When FLaS(112̄0) (space group No. 187) (film thickness 4.1 Å) is calculated with vdW-DF-cx, the ionization potential is 6.76 eV.
We ran HSE06 hybrid DFT on Cl substituting for S (Cl_S) (next to 2 Hf and 1 Zr) in a sheet of HfS₆TiZr (Cl doping level: 3.33%) and found that its ionization potential is 6.29 eV.
When ordered Sn₀.₅Ge₀.₅O₂(001) (space group No. 12) (film thickness 22.3 Å) is calculated with r2SCAN meta-GGA, the ionization potential is 8.63 eV.
We ran DFT (PBEsol) on Cl₆MgRbRh(112̄0) (space group No. 149) (film thickness 6.2 Å) and found that its ionization potential is 6.75 eV.
We ran HISS on ordered MgS₀.₅Te₀.₅(110) (space group No. 122) (film thickness 10.7 Å) and found that its ionization potential is 6.62 eV.
When BiBrO₂Sr(010) (space group No. 11) (film thickness 8.5 Å) is calculated with r2SCAN meta-GGA, the ionization potential is 5.93 eV.
We ran DFT-LDA on Cs₂H₂Pd(001) (space group No. 58) (film thickness 16.3 Å) and found that its ionization potential is 3.26 eV.
We ran r2SCAN+rVV10 on Ga₆P₅Sb(010) (space group No. 8) (film thickness 5.9 Å) and found that its ionization potential is 4.98 eV.